We ran r2SCAN+rVV10 shifted to the HSE06 gap on Tl3Sm2HoTe6 (C2/m) (remark: 4f levels left out) and found that its calculated onset above band gap is 1.31 eV, its onset of direct absorption at 10 per μm is 2.75 eV, its direct absorption at 589 nm is 0.14 per μm and its efficiency of an ideal solar cell 0.5 μm thick by direct absorption is 5.9 %.
When Al3C6Zr4 (P63/mmc) is calculated with r2SCAN meta-GGA, the colour CIELAB (L*) is 69, the colour CIELAB (a*) is -6, the colour CIELAB (b*) is 2 and the colour CIELAB (C*) is 6.
When Bi2GaY6 (P-62m) is calculated with r2SCAN+rVV10, the volume is 29 Å³ per atom.
We ran r2SCAN meta-GGA on SrFeRuGe2 (I-4m2) and found that its reflectance (450 nm) is 45 %, its reflectance (550 nm) is 48 %, its reflectance (633 nm) is 45 % and its reflectance (650 nm) is 46 %.
When AsS2SeSn4 (P2/m) is calculated with r2SCAN+rVV10, the colour CIELAB (L*) is 84, the colour CIELAB (a*) is -2, the colour CIELAB (b*) is 0.00 and the colour CIELAB (C*) is 2.
When GePd5Ti (P4/mmm) is calculated with r2SCAN meta-GGA, the formation energy is -0.6 eV per atom.
We ran r2SCAN meta-GGA on AgCrS2 (R-3m) and found that its electrons per atom (filled shells, Ag 4d) is 9.8, its band centre from the valence band top (filled shells, Ag 4d) is -3.77 eV, its electrons per atom (filled shells, Cr 3d) is 4.7, its band centre from the valence band top (filled shells, Cr 3d) is -2.16 eV, its electrons per atom (filled shells, S 3p) is 4.7 and its band centre from the valence band top (filled shells, S 3p) is -3.12 eV.
When BiCdO3 (R3) is calculated with r2SCAN with spin–orbit coupling, the valence spin splitting is 4 meV, the conduction spin splitting is 9 meV and the conduction spin splitting coefficient α is 0.10 eV Å.
When Ba3O6RhSr (R-3c) is calculated with r2SCAN meta-GGA, the magnetisation is 0.063 T.
We ran r2SCAN meta-GGA on Ir4LaSi4Y (P4/mmm) and found that its permittivity at 633 nm (ε1) is 5.2 and its permittivity at 633 nm (ε2) is 14.
We ran r2SCAN meta-GGA on Er2Zn17 (R-3m) and found that its bulk modulus is 97 GPa.
When BPd3Sr (I4mm) is calculated with r2SCAN meta-GGA, the quadrupole coupling size (B) is 0.630 MHz and the highest NQR line (B) is 0.315 MHz.
When AlCuS4Zr (Imma) is calculated with r2SCAN meta-GGA, the bulk modulus is 90 GPa.
We ran r2SCAN meta-GGA on ThRhSiH (P4/nmm) and found that its resistivity times mean free path along worst axis is 27.4 ×10⁻¹⁶ Ω m².
When ScMg2Rh (Cmcm) is calculated with r2SCAN meta-GGA, the volume is 20 Å³ per atom.
When ScHfPdAu (F-43m) is calculated with r2SCAN meta-GGA, the states at Fermi level with spin-orbit coupling is 0.75 per eV per atom.
When AuLa2Sn8 (P4/mmm) is calculated with r2SCAN meta-GGA, the reflectance (450 nm) is 65 %, the reflectance (550 nm) is 72 %, the reflectance (633 nm) is 76 % and the reflectance (650 nm) is 76 %.
When C2H6OS (P21/c) is calculated with r2SCAN+rVV10, the electrons per atom (filled shells, S 3p) is 2.7 and the band centre from the valence band top (filled shells, S 3p) is -4.49 eV.
When HgNp3S8Tl3 (P-1) is calculated with r2SCAN+rVV10, the formation energy is -1.2 eV per atom.
We ran r2SCAN+rVV10 on BrNpO2 (P21/m) and found that its hole mass (at 13° from [101]) is 8.5 m_e, its hole mass (along b) is 13 m_e and its hole mass (at 25° from a) is 17 m_e.
When Al4CaTa2 (I4/mmm) is calculated with r2SCAN meta-GGA, the resistivity times mean free path along worst axis is 19.9 ×10⁻¹⁶ Ω m².
When Ir5La (P6/mmm) is calculated with r2SCAN meta-GGA, the states at Fermi level with spin-orbit coupling is 1.30 per eV per atom and the cohesive energy with spin-orbit coupling is 6.30 eV/atom.
We ran r2SCAN+U on Br8CeSn2Tl (P2/m) and found that its electrons per atom (filled shells, Sn 5s) is 2.0, its band centre from the valence band top (filled shells, Sn 5s) is -5.20 eV, its electrons per atom (filled shells, Sn 5p) is 1.4, its electrons per atom (filled shells, Br 4p) is 5.4 and its band centre from the valence band top (filled shells, Br 4p) is -2.23 eV.
When Cl6NiPt (P-31c) is calculated with HSE06 hybrid DFT, the calculated band gap is 3.3 eV.